r2SCAN run on CuNa₃O₁₂Ta₄ (101) in P4₂/nmc finished: γ_surf = 1.33 J m-2
r2SCAN run on AlLa₂O₆Sc (211) in I4/m finished: γ_surf = 1.41 J m-2
r2SCAN run on Zr3NbO in Pm-3m, (110) surface finished: γ_surf = 1.93 J m-2
r2SCAN run on FN₃Ta₂ (010) in Amm2 finished: γ_surf = 0.30 J m-2
PBEsol run on Co₆TaW (101̄0) in P6̄m2, nonmagnetic calculation finished: γ_surf = 3.25 J m-2
r2SCAN run on Co₃Ni₅ (211̄) in P2/m finished: γ_surf = 2.23 J m-2
r2SCAN run on Ta4Ni3B2 in P-62m, (10-10) surface finished: γ_surf = 1.79 J m-2
r2SCAN run on NbW₉ (001) in P1̄ finished: γ_surf = 3.82 J m-2
r2SCAN run on B₃Ni₄Ta₄ (112̄1) in P6̄m2, nonmagnetic calculation finished: γ_surf = 2.40 J m-2
PBEsol run on TaCoSi in Pnma, (013) surface, no spin finished: γ_surf = 3.04 J m-2
r2SCAN run on Cr₇S₆Se₃Zn₂ (112̄4) in P3̄1m finished: γ_surf = 0.69 J m-2
LDA run on B₂CoHoNi₂ (021) in Cmmm, nonmagnetic calculation finished: γ_surf = 2.44 J m-2
r2SCAN run on LaCuBeSi2S7 in P31, (10-12) surface (remark: perhaps lowered by a distortion) finished: γ_surf = 0.51 J m-2
r2SCAN run on C₂Ta₂Zr (011) in Immm finished: γ_surf = 2.73 J m-2
r2SCAN run on B₆V₅ (010) in Cmmm finished: γ_surf = 3.94 J m-2
r2SCAN run on Al₃IrNi₂Y₃ (213̄1) in P6̄2m, nonmagnetic calculation finished: γ_surf = 1.49 J m-2